First-principles data

Within r2SCAN+rVV10, Fr4US5 (#79) is found to have a m* of holes parallel to the (001) plane of 6.3 m₀ and a hole eff. mass (c direction) of 38 m₀.
CaAcAl3O7 (#4) was studied in r2SCAN, where its valence-band hole effective mass at an angle of 20° to a equals 6.0 m₀, its hole effective mass at 20° from the normal to the ab plane equals 9.2 m₀ and its hole mass along the b-axis equals 11 m₀.
Pt2GeO6 (#12) was studied in r2SCAN+rVV10, where its mh* at 23° from [101] equals 0.98 m₀, its hole mass along the b-axis equals 6.1 m₀ and its mh* at 19° from [10−1] equals 13 m₀.
rhombohedral neodymium oxyfluoride (#166) was studied in r2SCAN, where its m* of holes parallel to the (001) plane equals 1.8 m₀.
C15H26Br2N2Zn (P1) was studied in r2SCAN+rVV10, where its hole effective mass at 11° from the b axis equals 1.9 m₀, its mh* at 25° from [110] equals 14 m₀ and its hole effective mass at 4° from the normal to the ab plane equals 28 m₀.
Within r2SCAN, KRaSiO3(OH) (#4) is found to have a mh* at 2° from [10−1] of 4.7 m₀, a hole mass along the b-axis of 5.8 m₀ and a mh* along [101] of 14 m₀.
Within r2SCAN+rVV10, Cd2GeI6 (#166) is found to have a m* of holes parallel to the (001) plane of 0.93 m₀.
BaSrNCl (#166) was studied in r2SCAN+rVV10, where its m* of holes parallel to the (001) plane equals 5.4 m₀ and its hole eff. mass (c direction) equals 36 m₀.
Tl2VCl5F (I4mm) was studied in r2SCAN+U+rVV10, where its m* of holes parallel to the (001) plane equals 2.8 m₀ and its hole eff. mass (c direction) equals 0.78 m₀.
BaNb2O3(PO4)2 (#166) was studied in r2SCAN, where its m* of holes parallel to the (001) plane equals 2.2 m₀ and its hole eff. mass (c direction) equals 2.1 m₀.
Within r2SCAN+rVV10, SrIn2SnBr6 (#146) is found to have a m* of holes parallel to the (001) plane of 1.2 m₀ and a hole eff. mass (c direction) of 3.1 m₀.
Within r2SCAN, Cu2GaAlO2(AsO4)2 (#4) is found to have an effective hole mass parallel to a of 7.0 m₀ and a hole mass along the b-axis of 37 m₀.
C14H12N2O3 (P-1) was studied in r2SCAN+rVV10, where its valence-band hole effective mass at an angle of 11° to a equals 9.7 m₀ and its hole effective mass at 7° from the b axis equals 20 m₀.
Within r2SCAN+U, MnTi2SbO8 (#65) is found to have a hole mass along the b-axis of 3.6 m₀, a hole eff. mass (c direction) of 4.8 m₀ and an effective hole mass parallel to a of 17 m₀.
Within r2SCAN, TlCrGeS3 (P21/m) is found to have a hole mass along the b-axis of 0.31 m₀, a valence-band hole effective mass at an angle of 17° to a of 0.59 m₀ and a hole effective mass at 17° from the normal to the ab plane of 2.7 m₀.
Na5RhO4 (#12) was studied in r2SCAN, where its hole mass along the b-axis equals 8.6 m₀, its mh at 3° to [001] equals 15 m₀ and its mh at 3° to the (100) plane normal equals 32 m₀.